DFT results

When a vanadium dopant on a tantalum site in AgTaS₃ (No. 63) (under the most favorable growth conditions for the defect) is calculated with r²SCAN with HSE06 band edges, the formation energy with the Fermi level at midgap is 1.27 eV.
We ran r²SCAN on the (0 2 1) surface plane of molybdenum diphosphide (No. 36) (top layer a half-occupied layer of P, then P and Mo) and found that its electron work function is 5.04 eV.
We ran r²SCAN with HSE06 band edges on a chlorine dopant on an oxygen site in Li₄WO₅ (No. 2) (on the 2i (0.28, 0.01, 0.25) site) (remark: further charges may be stable) and found that its ZPL (h⁺ capture at q = 0) is 3.91 eV, its reorganisation energy λ for hole capture by a centre of charge 0 is 1.23 eV, its mean phonon energy Eph for capture of a hole by the 0 charge state is 70 meV, its Huang–Rhys factor (lower bound) for hole capture in the 0 charge state is 17.5, its classical nonradiative hole-trapping barrier (defect charge 0 before capture) is 1.47 eV and its PL peak position for radiative hole capture by the 0 charge state is 2.69 eV.
When the (1 1 0) surface plane of Zr₅Ga (No. 65) (top layer a half-occupied layer of Zr, then Ga and, on the other side, top layer a half-occupied layer of Zr, then Zr and Zr) is calculated with r²SCAN, the mean surface energy γ is 1.81 J m-2 and the mean tensile surface stress averaged over in-plane directions is 1.6 N/m.